- orthorhombic ordered MnP0.5As0.5 [No. 26], (001) biaxial strain, ε = -0.75%: SevenNet-0 (machine-learned potential) energy relative to the unstrained cell 0.690 meV/atom, mean in-plane stress, positive in tension -1.160 GPa
- MgCuO2 [P-6m2]: DFT-PBEsol density of states within about 0.2 eV of the Fermi level 0.460 states/eV per atom, mean Fermi velocity 2.905 10⁵ m/s
- β-dimolybdenum nitride, (001) biaxial strain, ε = -3%: DFT-PBEsol strain normal to the (001) plane 3.029 %
- tetragonal Ru-Fe-Pd compound RuFe2Pd [No. 123], at 2 gigapascals: MACE-MPA-0 (machine-learned potential) volume 13.5 Å³/atom
- rhombohedral AuAgBr2 (gold silver bromide) [No. 160]: DFT-PBEsol formation energy -0.13 eV/atom
- rhombohedral Y3GaO6 (yttrium gallium oxide) [No. 146]: DFT (r2SCAN) mean electron effective mass 0.47 m_e
- orthorhombic La-Fe-Ni-Ga compound La2FeNiGa4 [No. 38]: vdW-DF-C09 theoretical band gap 0.00 eV
- CuAu-ordered Ga0.5Al0.5N: DFT (r2SCAN) volume 11.1 Å³/atom